Computed values

r2SCAN shifted to the HSE06 gap run on In2 O3 (No. 62) finished: long-wavelength limit of the optical refractive index n∞ = 2.21, high-frequency dielectric constant = 4.88, refractive index at 589 nm = 2.41, optical birefringence (λ → ∞) = 0.027, optical birefringence at 589 nm = 0.080, photon energy hν at the 1 per micron onset of direct absorption = 1.92 eV; vs lab value: In2 O3 (Ia-3): electronic permittivity = 4.5; In2 O3 (cubic, Tl2O3 type, Ia-3): refractive index = 2.08 (at 589.3 nm)
r2SCAN+rVV10 shifted to the HSE06 gap run on Ba1 Ge1 Hg1 S4 (No. 40) finished: long-wavelength limit of the optical refractive index n∞ = 2.31, high-frequency dielectric constant = 5.33, refractive index at 589 nm = 2.43, optical birefringence (λ → ∞) = 0.186, optical birefringence at 589 nm = 0.212, constringence = 14
r2SCAN+rVV10 shifted to the HSE06 gap run on C13H16N2O4 (No. 2) finished: long-wavelength limit of the optical refractive index n∞ = 1.81, high-frequency dielectric constant = 3.29, refractive index at 589 nm = 1.97, optical birefringence (λ → ∞) = 0.583, optical birefringence at 589 nm = 0.869, photon energy hν at the 1 per micron onset of direct absorption = 2.68 eV
r2SCAN+U shifted to the HSE06 gap run on Mn3 Ni2 O24 P6 W1 (No. 1) finished: long-wavelength limit of the optical refractive index n∞ = 1.91, high-frequency dielectric constant = 3.66, refractive index at 589 nm = 1.97, optical birefringence (λ → ∞) = 0.057, optical birefringence at 589 nm = 0.081, photon energy hν at the 1 per micron onset of direct absorption = 1.53 eV